Calculated properties

Cu₃O₅Sr₂ (space group Cmmm), (100)-oriented surface, 7.8 Å film; DFT-r2SCAN; E_surf 1.0 J/m²
Br₄Cs₂Mg (space group I4/mmm), (100)-oriented surface, 5.4 Å film; SCAN+rVV10 (remark: doubtful: it includes the strain energy of another functional's geometry); E_surf 0.2 J/m²